DFT results

Crystal; Space group; System; Method; DOS near EF (about ±0.4 eV) [states/eV per atom]
Pt₇Ge₂Si₂; P3m1; in the Ir₇Ge₂Si₂ lattice; PBEsol; 0.347
Ag3CuBr8; R-3m; -; vdW-DF2; 1.203
Sn₃Pb₃C₄Ge₂; Pmm2; ε_[100] = -3%, uniaxial; HSE06; 0.108
Nb₃MoCu₂Al₆ intermetallic; P3m1; -; HSE06; 0.234